Within HSE12s, AuCu2Zn5 (I4/mmm) is found to have a calculated electronic band gap of 0.0 eV.